First-principles data

Q: What does r2SCAN+rVV10 give for FrK3H4 (I4/mmm)?
A: The m_n* parallel to the (001) plane is 0.54 m_e and the electron effective mass along the c axis is 0.52 m_e.